First-principles data

compound & space group & case & functional & result \\
\hline
Pa$_3$Al (100) & I4/mmm & - & r2SCAN+rVV10 & surface formation energy 1.99 J m⁻² \\
H$_3$C–Si(NH)–O–Si(O)–OCH$_3$ surface dimer at a strain of +2% & - & - & VASP (PBE, initial state) & N 1s core-level shift -0.87 eV; right-atom Si 2p core level shift 0.86 eV \\
BaIr$_2$Al$_4$ (110) & I4/mcm & same facet, different termination & r2SCAN meta-GGA & surface formation energy 1.18 J m⁻² \\
RaBa3O4 & Pm-3m & - & HSE06 hybrid DFT & computed lowest direct bandgap 3.12 eV \\
BaScCu8 & R-3m & no spin & r2SCAN meta-GGA & volume per atom 17.4 Å³ per atom \\
BaMgPd & P4/nmm & - & r2SCAN meta-GGA & net magnetization 0.00 μB per atom \\
Au$_2$Be & I4/mcm & - & DFT (PBE) & net magnetization 0.00 μB per atom \\
ThNF & R-3m & (0001) surface & r2SCAN meta-GGA & ionization potential (same functional as the slab calculation) 4.32 eV; electron affinity calculated with the slab's functional 1.75 eV \\